Simulation summary

F-43m BN(110)/Im-3m W(110) junction by r2SCAN+rVV10 (remark: an idealized interface; this method failed its lab check) -> clamped-ion interfacial 1/C -1.3 m²/F, EOT increase with ions held fixed -0.4 angstrom